We ran r2SCAN on NiAs-type magnesium telluride in P6_3/mmc (+1.5% shear strain between [1-100] and [11-20]) and found that its energy relative to the unstrained cell is 0.443 meV/atom and its shear stress is 0.359 GPa. We ran PET-MAD-S 1.6 (machine-learned potential) on tetragonal TaNi in P4/nmm (-0.75% biaxial strain in the (001) plane) and found that its energy relative to the unstrained cell is 2.023 meV/atom and its mean in-plane stress, positive in tension is -3.004 GPa.